Calculated properties

formula  space group  system  theory  remark  result
tetragonal hafnium(IV) silicate (HfSiO4)  I41/amd  F(O)–P(Si) center  r2SCAN meta-GGA  some electrons of F_O–P_Si(-6) may be the host's own; F_O–P_Si(-6) may not be converged; the host may rearrange around F_O–P_Si(-6); the host may rearrange around F_O(-1); some electrons of P_Si(-5) may be the host's own; P_Si(-5) may not be converged  pair binding energy (energy cost of separating the pair) for (F(O)–P(Si))⁶⁻ formed from F(O)⁻ + P(Si)⁵⁻ 1.62 eV
β-gallium sesquioxide  C2/m  S(O)–Zn(Ga) center  PBE0  -  pair binding energy (energy cost of separating the pair) for (S(O)–Zn(Ga))⁺ formed from S(O)²⁺ + Zn(Ga)⁻ 1.09 eV; pair binding energy (energy cost of separating the pair) for (S(O)–Zn(Ga))⁻ formed from S(O)⁰ + Zn(Ga)⁻ 0.26 eV
zinc-blende Si0.5Ge0.5  -  B(Si)–Sb(Si) center, ordered arrangement of the alloy atoms  r2SCAN meta-GGA  B_Si(-1) can rearrange into a lower defect  pair binding energy (energy cost of separating the pair) for (B(Si)–Sb(Si))⁰ formed from B(Si)⁻ + Sb(Si)⁺ 0.35 eV
alpha-quartz SiO2  P3221  As on Si's site next to B on Si's site  HSE06 hybrid DFT  the host may rearrange around As_Si–B_Si(-2)  pair binding energy (energy cost of separating the pair) for (As(Si)–B(Si))²⁻ formed from As(Si)⁻ + B(Si)⁻ -0.50 eV